Computed values

With PET-MAD-S 1.6 (machine-learned potential), we obtain for BaBi2N2 in I4/mmm an elastic stiffness c11 of 85.98 GPa, an elastic stiffness c12 of 93.71 GPa, an elastic stiffness c13 of 21.44 GPa, an elastic stiffness c33 of 86.49 GPa and an elastic stiffness c44 of -7.89 GPa.